Calculated properties

Calculations on one additional F atom incorporated in an amorphous TiN matrix (single cell, lowest-energy site, Ti neighbors at 2.06, 2.13 and 2.13 Å) with r2SCAN (remark: a most stable site has a host atom moved to another place, and a lower one may have been missed; a learned potential made the glass) yield a Bader charge of F of -0.83 e, a rough partial volume of F of 2.5 Å³ and a largest displacement of a host atom (one of Ti) of 4.02 Å.